Calculated properties

At the r2SCAN meta-GGA level, a Zn atom (bonded to 4 O at 1.95 to 2.07 Å) in low-density a-InGaZnO4 model with ρ = 5.24 g·cm⁻³ (defect-free, quenched sample 1) (remark: such values missed their lab check; a learned potential made the glass; the sign means little, as η is near 1) shows a quadrupole coupling C_Q of ⁶⁷Zn of 16.1 MHz and a field-gradient asymmetry η of 0.99.